Calculated properties

Compound  Space group  Case  Theory  Result
CsAgHfTe3  Cmcm  -  r2SCAN+rVV10  volume 33 Å³/atom
ordered Sr0.9375Ca0.0625Cu2O2  P-4m2, tetragonal  -  B3LYP  volume 15 Å³/atom
LiCu3Ti2O6  C2/m, monoclinic  -  DFT (r2SCAN)  magnetic moment 0.0 μB/atom
Cs16W7O29  Pm, monoclinic  -  DFT (r2SCAN)  magnetic moment 0.0 μB/atom
Co13Ni16  I-43m  -  DFT (r2SCAN)  largest atomic moment 2.03 μB; magnetisation 1.31 T; size of the spin polarisation at Fermi level 69 %; lead of parallel spins over the best other order 36 meV per magnetic atom
pyrochlore lanthanum hafnate(331) surface  Fd-3m, cubic  -  DFT (r2SCAN)  surface energy 1.3 J/m2
Ti4Pt2C3(0001) surface  P-3m1, trigonal  slab: large  the study of adsorption in BEEF-vdW (on RPBE's structures)  spread of the adsorption energy of F over BEEF-vdW's ensemble 0.18 eV
BSBr(010) surface  Pca21, orthorhombic  -  r2SCAN+rVV10  ionization potential 6.7 eV
Li2MnSc2O5  C2/m  -  r2SCAN+U  volume 10 Å³/atom
Zr2ON2(11-1) surface  C2/c, monoclinic  -  DFT (PBEsol)  ionization potential 4.3 eV
Nb3VO6(SO4)4  P-1, triclinic  -  hybrid DFT (HSE06)  calculated least direct gap 4.16 eV; calculated band gap with spin-orbit coupling 4.16 eV
MgAl10O16  R3m, rhombohedral  -  DFT (r2SCAN)  shear modulus 113 GPa; Young's modulus 287 GPa